Q: What does SCAN give for Al₅As₂PSb₂ [Cm] (remark: doubtful: it includes the strain energy of another functional's geometry)?
A: The energy of mixing from Al5PAs4 and Al5PSb4 in the Imm2 structure is 21.47 meV/atom.